[PBEsol on HSE06 geometries] 4H-SiC (P6₃mc), defect pair of a vacancy on the C sublattice and F substituting for C, 4H polytype, charge 0, spin 1/2, on the quasi-cubic site of C and the quasi-cubic site of C, about C1 symmetry, nucleus: Si with 4 C at 1.85 to 1.90 Å, 2.9 Å from the atom with the most spin (remark: the isotropic part lacks core polarization): isotropic part of the ²⁹Si hyperfine tensor = -23.5 MHz, ²⁹Si dipolar hyperfine coupling T (A∥ = a_iso + 2T) = -1.59 MHz